* SrTiO$_3$ in the amorphous state, reaction Ti-O + H2 → Ti-H + H-O of one molecule with one Ti-O bond, at one 1.99 Å bond picked as typical, with the attacked Ti bonded to 5 O, and the leaving O to 2 Ti and 2 Sr at angles of 86°, 97° and 101° to the bond: r2SCAN+rVV10 (remark: a learned potential made the glass; other bonds change too; reducing the cations instead may be far more favourable; rough, as the saddle's unstable mode wasn't resolved) zero-point correction to the transition-state energy (relative to the free gas and the empty glass) 0.16 eV
* hydrogenated amorphous silicon (a-Si:H) containing 10% hydrogen (H$_{12}$Si$_{108}$ supercell), reaction Si-H + HCl → Si-Cl + H2 of one molecule with one Si-H bond, at one 1.49 Å bond picked for a low transition state, with the attacked Si bonded to H at 1.49, Si at 2.34, Si at 2.36 and Si at 2.37 Å, and the leaving H to 1 Si: r2SCAN+rVV10 (remark: a learned potential made the glass; other bonds change too; some cells of the glass have a lower form; the highest of 3 saddles; a higher saddle may lie on the way) zero-point correction to the transition-state energy (relative to the free gas and the empty glass) -0.01 eV
* InGaZnO$_4$ in the amorphous state, reaction Ga-O + CH3OH → Ga-OCH3 + H-O of one molecule with one Ga-O bond, at one 1.84 Å bond picked for a low product, with the attacked Ga bonded to 4 O, and the leaving O to 2 Ga and 1 Zn at angles of 111° and 123° to the bond: r2SCAN+rVV10 (remark: a learned potential made the glass; other bonds change too; rough, as the saddle's unstable mode wasn't resolved) zero-point correction to the transition-state energy (relative to the free gas and the empty glass) 0.07 eV
* amorphous Si$_3$N$_4$ surface terminated with 4.3 NH$_2$ and 4.3 NH per nm², etch step (*N)3SiF + HCl(g) → (*N)2SiClF + *NH (HCl breaking the Si-N back bond), at the Si that starts bonded to F at 1.60, N at 1.73, N at 1.76 and N at 1.78 Å, whose 1.73 Å bond breaks, 1.16 nm² cell: r2SCAN+rVV10 (remark: one patch of a glass that a learned potential made; one site of one small amorphous model; the surface is metastable, as it has a lower form) zero-point correction to the transition-state energy (relative to the separated reactants) 0.14 eV
* amorphous SiO2 with one OH group to six Si (modelled as Si36O75H6), reaction Si-OH + H2S → Si-SH + H2O of one molecule with one Si-OH bond, at one 1.61 Å bond picked as typical, with the attacked Si bonded to 4 O, and the leaving O to 1 H and 1 Si at an angle of 117° to the bond: r2SCAN+rVV10 (remark: the glass is a bond-switching model; the highest of 2 saddles; a higher saddle may lie on the way) zero-point correction to the transition-state energy (relative to the free gas and the empty glass) 0.15 eV
* amorphous SiOCN with 11% H (modelled as Si40O40N18C10H14), reaction Si-N + H2S → Si-SH + H-N of one molecule with one Si-N bond, at one 1.72 Å bond picked for a low transition state, with the attacked Si bonded to 1 O and 3 N, and the leaving N to 1 H and 2 Si at angles of 116° and 116° to the bond: r2SCAN+rVV10 (remark: the glass is a bond-switching model; the attacked bond doesn't fully break) zero-point correction to the transition-state energy (relative to the free gas and the empty glass) 0.13 eV, zero-point correction to the reaction energy (from the free gas and the empty glass) 0.19 eV